Within DFT-PBE, Si replacing Ga (site 2 of 4) in ordered In0.2Ga0.8N (R3m) (1 in 12) is found to have a substitution energy of -0.30 eV.

Within DFT-PBEsol, In replacing Ge in ordered Ge0.25Si0.75 (R-3) (1 in 8) is found to have a density of states within about 0.4 eV of the Fermi level of 0.168 states/eV per atom.

A (11-20)-oriented film of NbN (about 9 Å thick, with Ta for the outermost Nb) was studied in DFT (LDA), where its density of states within about 0.2 eV of the Fermi level equals 0.575 states/eV per atom.

The (100) surface of WGeSi (I4mm) (8.2 Å film) was studied in DFT-PBE, where its density of states within about 0.2 eV of the Fermi level equals 0.554 states/eV per atom.

Within rev-vdW-DF2, a free-standing 2D crystal of ordered W0.5Mo0.5O3 (Amm2) (1 layer) (remark: doubtful) is found to have an electron affinity of 8.84 eV.

In the lab, HfO2 (phase not stated) shows a density of 10.2 g/cm³. Within DFT-r2SCAN, HfO2 (P42/nmc) is found to have a lattice constant a of 3.561 Å, a lattice constant c of 5.173 Å, a density of 10.66 g/cm³, a mean distance to the nearest neighbour of 2.051 Å and a shortest distance between two atoms of 2.051 Å.

A free-standing 2D crystal of SbGaSe2Te (R3m) (3 layers) was studied in PBE+D4 (remark: doubtful), where its work function equals 4.24 eV.

The (001) surface of Ni3In2Bi2 (C2/m) (15.4 Å film) was studied in DFT-PBEsol, where its mean distance to the nearest neighbour equals 2.588 Å, its distance between the film's outermost nuclei equals 13.14 Å and its shortest distance between two atoms equals 2.563 Å.

The (010) surface of NbTiO4 (Cmmm) (3.4 Å film) was studied in DFT-r2SCAN, where its density of states within about 0.2 eV of the Fermi level equals 0.357 states/eV per atom.

The (11-20) surface of TlSbPBr (R3m) (7.9 Å film) was studied in DFT-PBEsol, where its mean distance to the nearest neighbour equals 2.716 Å, its distance between the film's outermost nuclei equals 8.380 Å and its shortest distance between two atoms equals 2.531 Å.

Within DFT-PBEsol, the (010) surface of PtPdGeSi (Pmc21) (12.2 Å film) is found to have a surface energy of 1.75 J/m².

A neutral Hg interstitial in Hg3Zn3Se5Te (P3m1) (36-atom cell, from the pure elements) was studied in DFT-PBEsol, where its formation energy equals 0.95 eV.

Within WC, a neutral Ca vacancy in CaCN2 (C2/m) (under -0.5% of biaxial strain in the (0001) plane, 32-atom cell) (remark: doubtful: the moment doesn't fit the electron count, so bands are partly filled on this k-mesh) is found to have a computed widest gap near the Fermi level of 3.547 eV and a computed gap between filled and empty levels of 0.000 eV.

Within PBE0@PBE, ZrSiC2 (Cm) is found to have a computed band gap of 1.67 eV.

Within DFT-PBEsol, the (100) surface of RhCo (C2/m) (12.5 Å film) is found to have a surface energy of 2.38 J/m².

The (001) surface of Fe4Ni (I4/mmm) (14.2 Å film) was studied in revPBE, where its magnetic moment equals 2.33 μB per atom.